First-principles data

AlCoTa in Imma by MACE-MPA-0 (machine-learned potential) => ΔH_f -0.41 eV per atom